Task: estimate the HISS result for Ni2Cu3 (Immm) (remark: doubtful: the cell isn't fully relaxed).
Answer: calculated band gap 0.00 eV

Task: estimate the HSE06+D3(BJ) result for C10H24As2O4 (C2/m).
Answer: calculated band gap 4.52 eV

Task: estimate the optB88-vdW result for VNb4 (I4/m).
Answer: calculated band gap 0.00 eV

Task: estimate the DFT (PBEsol) result for NiMn2Cr (Fm-3m) (remark: doubtful).
Answer: calculated band gap 0.00 eV

Q: What does AM05+U give for HoInSe2 (R-3m)?
A: The calculated band gap is 0.00 eV.

Q: What does DFT (PBEsol) give for GeSi5C6 (P-4m2)?
A: The calculated band gap is 1.25 eV.

Q: What does LDA (VWN) give for CuCoY2 (P4/mmm) (remark: not the ground state)?
A: The calculated band gap is 0.00 eV.

Q: What does DFT-LDA give for PuSi3 (P4/mmm)?
A: The calculated band gap is 0.00 eV.

Task: estimate the hybrid DFT (HSE06) result for 4H-ZnS (P6_3mc) (+1% biaxial strain in the (11-20) plane).
Answer: calculated band gap 3.25 eV
Measurements on unstrained ZnS (4H, P63mc) find a band gap of 3.85 eV.

Task: estimate the optB86b-vdW result for AgLaSrS2Se (Cmcm).
Answer: calculated band gap 1.86 eV

Q: What does HSE06+D3(BJ) give for TiHf2Te6 (C2/m) (+2% biaxial strain in the (100) plane, other dimensions held)?
A: The calculated band gap is 0.00 eV.

Q: What does optB88-vdW give for Li2TeI6 (R-3)?
A: The calculated band gap is 1.66 eV.

Task: estimate the DFT (r2SCAN) result for Zn4SnSe5 (I4/mmm).
Answer: calculated band gap 0.00 eV

Task: estimate the hybrid DFT (HSE06) result for SrMoFeP2 (I-4m2) (spins parallel).
Answer: calculated band gap 0.00 eV

Q: What does DFT (r2SCAN) give for Zn2Rh3Lu3Mg (Amm2)?
A: The calculated band gap is 0.00 eV.

Task: estimate the DFT-LDA result for SnCo4Nb8Sb3 (Cm) (-3.6% biaxial strain in the (100) plane, other dimensions held).
Answer: calculated band gap 0.00 eV